First-principles data

Within r2SCAN+D3(BJ)-ATM, a Sc dopant on a Hf site (ScHf) in La2Hf3O9 (No. 197) (1 out of 6) is found to have a substitution energy of 2.78 eV.
As substituting for P (site 1 of 3) in W2P3 (C2/m) (1 in 18) was studied in r2SCAN+SOC (remark: doubtful: it includes the strain energy of another functional's geometry), where its substitution energy equals 0.59 eV.
A Sb dopant on a Pd site (SbPd) in L12 Pd3Sn (No. 221) (1 out of 24) was studied in r2SCAN+rVV10, where its substitution energy equals 1.53 eV.
A Pb dopant on a Mg site (PbMg) in MgZnGaAl2 (No. 107) (1 out of 5) was studied in PBEsol, where its substitution energy equals 0.65 eV.